Cl₈Pb₂RbY (space group No. 10)
functional: r2SCAN+rVV10
hole mass (at 10° from the normal to the ab plane): 1.3 m_e
hole mass (at 10° from a): 3.0 m_e
hole mass (along b): 4.3 m_e

Ba2SrUO6 (space group R-3)
functional: DFT-r2SCAN
hole mass (in the ab plane): 2.9 m_e
hole mass (along c): 2.8 m_e

CH₅B₉Br₅Cs (space group No. 129)
functional: r2SCAN+rVV10
hole mass (in the ab plane): 2.1 m_e
hole mass (along c): 1.2 m_e

CsPPdS₄ (space group No. 140)
functional: r2SCAN+rVV10
hole mass (in the ab plane): 15 m_e
hole mass (along c): 1.2 m_e

Ba₁₁O₂₃W₄ (space group No. 1)
functional: DFT-r2SCAN
hole mass (at 16° from the normal to the ab plane): 21 m_e
hole mass (at 14° from a): 26 m_e
hole mass (at 26° from the normal to the ac plane): 32 m_e

Ag₃F₇Zr (space group No. 8)
functional: DFT-r2SCAN
hole mass (at 4° from a): 4.4 m_e

RbPbPaO5 (space group C2/c)
functional: DFT-r2SCAN
hole mass (along c): 0.61 m_e
hole mass (along b): 6.0 m_e
hole mass (normal to the bc plane): 14 m_e

PdC₁₀N₂H₁₀Cl₆ (space group No. 2)
functional: r2SCAN+rVV10
hole mass (at 9° from b): 29 m_e

NiS₂ (space group No. 166)
functional: r2SCAN+rVV10
hole mass (in the ab plane): 0.71 m_e
hole mass (along c): 0.46 m_e

Ga₂MnMoO₆ (space group No. 15)
functional: r2SCAN+U
hole mass (at 12° from [101]): 4.8 m_e
hole mass (along b): 6.3 m_e
hole mass (at 21° from [10−1]): 13 m_e

Cu₂NaNbS₄ (space group No. 40)
functional: DFT-r2SCAN
hole mass (along a): 0.85 m_e
hole mass (along c): 4.3 m_e
hole mass (along b): 8.2 m_e

Ba3FeO4 (space group R-3c)
functional: r2SCAN+U
hole mass (in the ab plane): 3.0 m_e
hole mass (along c): 32 m_e